Simulation summary

- reaction Ru(EtCp)2* → Ru(EtCp)* + (EtCp)* on Ru(0001) precovered with 0.6 (EtCp) per nm², slab area 1.59 × 10⁻¹⁴ cm² per cell: harmonic transition-state theory on r²SCAN+rVV10//rev-vdW-DF2 (remark: the same calculation in rev-vdW-DF2 missed its lab check on clean surfaces' barriers; any barrier to entering the layer is left out; DFT didn't follow the whole path; may be too fast, as any rise to the separated fragments isn't counted) log₁₀ of the reaction probability per gas-surface collision at 300 °C, without blocking by the layer -1.8
- ZrCl4 at the CH3-terminated Si(111) surface, one CH3 per topmost Si, undissociated, 0.87 molecules/nm²: r²SCAN+rVV10 (remark: not checked against measurements) adsorption energy, negative when adsorption is favourable -0.39 eV